First-principles data

PBE+rVV10L+U predicts that MoWO6 (P-1) has an energy of mixing from WO3 and MoO3 in the P21/c structure of 4.938 meV/atom.